Q: What does r²SCAN give for CoAu2CuSn4 in P3m1?
A: The length of lattice vector a is 4.140 Å, the c is 10.79 Å, the crystallographic density D_x is 10.28 g/cm3 and the average nearest-neighbour interatomic distance is 2.629 Å.

Q: What does r²SCAN give for PtNi2CuAl4 in P4mm?
A: The length of lattice vector a is 2.931 Å, the c is 11.83 Å, the crystallographic density D_x is 7.907 g/cm3 and the average nearest-neighbour interatomic distance is 2.522 Å.

Task: estimate the HSE06+D3 result for C28H24N2O4S4 in P-1.
Answer: length of lattice vector a 4.773 Å, b-axis lattice constant 11.04 Å, c 12.81 Å, crystallographic density D_x 1.502 g/cm3 and average nearest-neighbour interatomic distance 1.200 Å

Task: estimate the HSE result for Hf2ZrTiO8 in C2/m (biaxial ε_∥ = +1%, (001) plane).
Answer: length of lattice vector a 9.590 Å, b-axis lattice constant 6.377 Å, c 4.718 Å, crystallographic density D_x 7.183 g/cm3, average nearest-neighbour interatomic distance 2.015 Å and shortest Ti–neighbor distance in the first coordination shell 1.976 Å